First-principles data

## IrTaO$_{4}$ [I4$_{1}$md], hole carriers
HSE06+SOC results
Seebeck coefficient (1e+18 cm⁻³ doping, 900 K): 763 μV K⁻¹
Seebeck coefficient (1e+19 cm⁻³ doping, 900 K): 565 μV K⁻¹
Seebeck coefficient (1e+20 cm⁻³ doping, 900 K): 367 μV K⁻¹
Seebeck coefficient (1e+21 cm⁻³ doping, 900 K): 179 μV K⁻¹

## BaCaGa$_{4}$O$_{8}$ [Imm2], electron transport
HSE06+SOC results
Seebeck coefficient (1e+18 cm⁻³ doping, 900 K): -510 μV K⁻¹
Seebeck coefficient (1e+19 cm⁻³ doping, 900 K): -314 μV K⁻¹
Seebeck coefficient (1e+20 cm⁻³ doping, 900 K): -137 μV K⁻¹

## half-Heusler TaFeSb, electron transport
r2SCAN+SOC results
remark: The undoped crystal's own electrons and holes change the coefficient by 10 μV/K or more up to 10¹⁸ per cm³ at 900 K, and the second set's often at heavier doping and lower temperature too. Those values hang on the gap, and on giving electrons and holes the same relaxation time. HSE06 gives these bands a gap of 1.57 eV
Seebeck coefficient (1e+18 cm⁻³ doping, 900 K): -516 μV K⁻¹
Seebeck coefficient (1e+19 cm⁻³ doping, 900 K): -436 μV K⁻¹
Seebeck coefficient (1e+20 cm⁻³ doping, 900 K): -249 μV K⁻¹
Seebeck coefficient (1e+21 cm⁻³ doping, 900 K): -123 μV K⁻¹

## HfSnO$_{4}$ [Cmmm], hole carriers
HSE06+SOC results
Seebeck coefficient (1e+18 cm⁻³ doping, 900 K): 721 μV K⁻¹
Seebeck coefficient (1e+19 cm⁻³ doping, 900 K): 523 μV K⁻¹
Seebeck coefficient (1e+20 cm⁻³ doping, 900 K): 328 μV K⁻¹
Seebeck coefficient (1e+21 cm⁻³ doping, 900 K): 157 μV K⁻¹